Q: What does LDA on rescaled PBEsol geometries give for the step along [1-10] on the (110) surface of Ir (Fm-3m) (unreconstructed, one layer high) (remark: not checked against measurements; not converged with the slab's thickness or the k-mesh; the unreconstructed terrace may be unstable against steps; not resolved from the numerical error)?
A: The step-step interaction coefficient A (energy per unit length A/w², terrace width w) is 341 meV Å.

Task: estimate the r²SCAN+rVV10 on rescaled PBEsol geometries result for the close-packed step with a square microfacet (A-step) on the N termination of the (111) surface of titanium nitride (No. 225) (single-layer height, without reconstruction) (remark: not checked against measurements; run without spin, though a magnetic state lies lower; the unreconstructed terrace may be unstable against steps; a single point with large forces left, so relaxing it would change the energy; fitted to a few narrow terraces).
Answer: step-step interaction coefficient A (energy per unit length A/w², terrace width w) 2052 meV Å